Simulation summary

clean Ge(111)-2×2 adatom surface, reaction SiCl4(g) → SiCl3* + Cl* (dissociative adsorption; SiCl3 goes to the Ge rest atom and Cl to the Ge adatom) at an adatom and the nearest rest atom (bare Ge and bare Ge), 1.66 nm² surface cell
functional: rev-vdW-DF2//r²SCAN+rVV10
remark: r2SCAN+rVV10 missed its lab check on barriers
activation barrier (from the adsorbed state): 0.57 eV
transition-state energy (relative to the separated reactants): 0.13 eV
reverse barrier: 1.17 eV
overall barrier (largest rise from any state to a later one): 0.57 eV

α-cristobalite SiO2(101) with 4.9 Cl per nm², etch step (*O)3SiCl + Cl2(g) → (*O)2SiCl2 + *OCl (Cl2 breaking the Si-O back bond), 1.63 nm² cell
functional: HSE06-D3(BJ)//r²SCAN+rVV10
remark: r2SCAN+rVV10 missed its lab check on barriers; a lower path may exist
activation barrier (from the adsorbed state): 3.28 eV
transition-state energy (relative to the separated reactants): 3.00 eV
reverse barrier: 0.79 eV
overall barrier (largest rise from any state to a later one): 3.28 eV

amorphous Si3N4 with 4.3 NH2 and 4.3 NH per nm², etch step (*N)2SiF2 + HF(g) → (*N)SiF3 + *NH (HF breaking the Si-N back bond; once the site has reacted with 1 HF), at the Si that starts bonded to F at 1.59, F at 1.61, N at 1.73 and N at 1.75 Å, whose 1.73 Å bond breaks, 1.16 nm² cell
functional: r²SCAN+rVV10
remark: this method missed its lab check on barriers; a proton is already shared or passed in the adsorbed state; its edge-sharing tetrahedra may be unusually reactive; one patch of a glass that a learned potential made; one site of one small amorphous model; the surface is metastable, as it has a lower form
activation barrier (from the adsorbed state): 1.48 eV

Si(100)(2×1) with two Cl atoms per dimer (one on each Si), etch step Cl2(g) → Cl (held as an anion, near the surface but with no covalent bond to it) + Cl (on the site's neighbour Si and the site's own Si), with the surface's Si-Si (the named bond) parted (the first reaction of Cl2 near the Si-Si back bond of (*Ge)(*Si)SiCl2; once the site has reacted with 1 Cl2; Ge in place of one of the site's Si neighbours), 1.18 nm² surface cell
functional: r²SCAN+rVV10
remark: this method missed its lab check on barriers; another bond may react more easily; includes the strain of a crowded layer
activation barrier (from the adsorbed state): 0.87 eV
transition-state energy (relative to the separated reactants): 0.65 eV
reverse barrier: 0.40 eV
overall barrier (largest rise from any state to a later one): 0.87 eV

bare TiN(100) facet, reaction WF5* → WF4* + F* (further dissociation; following WF6 → WF5* + F*; the grafted W is bonded to one N of the surface), 1.16 nm² surface cell
functional: r²SCAN+rVV10
remark: not checked against measurements; its electronic state is in doubt
activation barrier: 1.33 eV
reverse barrier: 0.80 eV

hydroxylated (-111) surface of monoclinic HfO2, bearing 2.3 terminal and 2.3 bridging OH groups per square nanometre, reaction O-Si(OEt)3* + H2O → O-Si(OH)(OEt)2* + EtOH (co-reactant's ligand exchange; following O-H* + Si(OEt)4 → O-Si(OEt)3* + EtOH; the grafted Si is bonded to two O of the surface), 1.31 nm² surface cell
functional: rev-vdW-DF2//r²SCAN+rVV10
remark: r2SCAN+rVV10 missed its lab check on barriers; a higher saddle may lie on the way; the barrier may be largely the molecule's release from another site
activation barrier (from the adsorbed state): 1.66 eV
transition-state energy (relative to the separated reactants): 0.45 eV